First-principles data

AuAg₃Mg₄ (space group Im-3m, no. 229), Cd replacing Mg, 1 in 16 | r²SCAN (remark: doubtful) | density of states within about 0.4 eV of the Fermi level 0.305 states/eV per atom
AlCoZr₆Sb (space group P-62m, no. 189) | PBEsol | density of states within about 0.4 eV of the Fermi level 0.923 states/eV per atom
Chevrel-phase lanthanum molybdenum sulfide, neutral interstitial S, 30-atom cell | r²SCAN (remark: doubtful) | density of states within about 0.4 eV of the Fermi level 0.264 states/eV per atom
InMg₅ (space group P-62m, no. 189), neutral Mg vacancy (next to 3 In and 9 Mg), 36-atom cell | PBEsol | density of states within about 0.4 eV of the Fermi level 0.366 states/eV per atom
TiHfCO (space group R3m, no. 160), Zr replacing Ti, 1 in 7 | PBEsol | density of states within about 0.4 eV of the Fermi level 0.351 states/eV per atom
ordered Sn₀.₅Si₀.₅ (space group I-4m2, no. 119) | rSCAN | density of states within about 0.4 eV of the Fermi level 0.362 states/eV per atom | energy of mixing from Sn and Si in the I41/amd structure 192.2 meV/atom
MgZn2-type Al₂Hf | MS2 | density of states within about 0.4 eV of the Fermi level 0.344 states/eV per atom
NiCoSi₂ (space group Pmc2₁, no. 26), Sn replacing Si (next to 4 Co, 2 Ni and 2 Si), 1 in 16 | PBEsol | density of states within about 0.4 eV of the Fermi level 0.336 states/eV per atom
TiNbBa₂O₆ (space group P4/mmm, no. 123), neutral O vacancy (next to 2 Nb), 30-atom cell | optB88-vdW | density of states within about 0.4 eV of the Fermi level 0.324 states/eV per atom
1T-NiTe2 (space group P-3m1) | LDA (VWN) | density of states within about 0.4 eV of the Fermi level 0.521 states/eV per atom
Sc₄COCl₄, neutral Sc vacancy (next to 1 C, 3 Cl and 2 O) in a sheet, 20-atom cell | PW91 | density of states within about 0.4 eV of the Fermi level 0.198 states/eV per atom
Pt (space group Fm-3m) | PBEsol (remark: doubtful) | density of states within about 0.4 eV of the Fermi level 1.520 states/eV per atom
MoTiPdS₆ (space group Cm, no. 8) | LDA | density of states within about 0.4 eV of the Fermi level 0.246 states/eV per atom
In₃Ag₇ (space group P3m1, no. 156), Sn replacing In (site 3 of 3), 16.7% Sn | r²SCAN+D3(BJ) | density of states within about 0.4 eV of the Fermi level 0.305 states/eV per atom
Al₆TaTi (space group Cmmm, no. 65), neutral Ti vacancy, 32-atom cell | PBEsol | density of states within about 0.4 eV of the Fermi level 0.297 states/eV per atom
Cu3Se2 (space group Cm) | r²SCAN (remark: doubtful) | density of states within about 0.4 eV of the Fermi level 0.556 states/eV per atom
GaNi₆Si (space group P4/mmm, no. 123) | revTPSS (remark: doubtful) | density of states within about 0.4 eV of the Fermi level 0.662 states/eV per atom | spin polarisation near the Fermi level -30.14 %
VSSe (space group P3m1) | PBE+D3(BJ) | density of states within about 0.4 eV of the Fermi level 0.504 states/eV per atom | spin polarisation near the Fermi level -14.80 % | largest spin moment on one atom 0.775 μB
cubic palladium diselenide, Co replacing Pd, 1 in 8 | PBE | density of states within about 0.4 eV of the Fermi level 0.592 states/eV per atom
HfTiSiGe (space group Pm), As substituting for Ge (9-fold site), 25% As | PBE | density of states within about 0.4 eV of the Fermi level 0.384 states/eV per atom
vanadium aluminum carbide MAX phase, neutral vanadium vacancy, 32-atom cell | LDA | density of states within about 0.4 eV of the Fermi level 0.564 states/eV per atom
Ni₂Sc (space group Fd-3m, no. 227) | optB88-vdW | density of states within about 0.4 eV of the Fermi level 0.819 states/eV per atom
fcc copper, Co on a lattice site, 1 in 27 | PW91 | density of states within about 0.4 eV of the Fermi level 0.380 states/eV per atom | net spin moment of the cell 0.004 μB | largest spin moment on one atom 0.004 μB
ordered W₀.₅Mo₀.₅C (space group Pmm2, no. 25) | WC | density of states within about 0.4 eV of the Fermi level 0.189 states/eV per atom
W2TiSnS8 (space group C2/m) | LDA | density of states within about 0.4 eV of the Fermi level 0.423 states/eV per atom
W₂ZrHfO₈ (space group C222, no. 21) | PBEsol | density of states within about 0.4 eV of the Fermi level 0.430 states/eV per atom | energy of mixing from HfWO4 and ZrWO4 in the I-4m2 structure -4.235 meV/atom
Hf2Zr2CN3 (space group R3m), S substituting for N (next to 3 Hf and 3 Zr), 1 in 12 | SCAN | density of states within about 0.4 eV of the Fermi level 0.271 states/eV per atom
TaW3S4Se4 (space group P3m1), In substituting for W (site 3 of 3), 1 in 9 | PBE+D3(BJ) | density of states within about 0.4 eV of the Fermi level 0.330 states/eV per atom
TiTa₂C₃ (space group C2/m, no. 12), N replacing C (next to 6 Ta), under -0.75% of biaxial strain in the (11-20) plane ({110} on the underlying cubic axes), 1 in 12 | r²SCAN+rVV10 | density of states within about 0.4 eV of the Fermi level 0.305 states/eV per atom
Pd₂BaPSb (space group P4mm, no. 99) | LAK (remark: doubtful) | density of states within about 0.4 eV of the Fermi level 0.344 states/eV per atom
Fe₆LiSi₂Ge₂ (space group R3m, no. 160) | LDA | density of states within about 0.4 eV of the Fermi level 0.765 states/eV per atom | spin polarisation near the Fermi level -57.60 % | largest spin moment on one atom 1.583 μB
Ta₃W₂VC₆ (space group P-6, no. 174) | PBEsol | density of states within about 0.4 eV of the Fermi level 0.452 states/eV per atom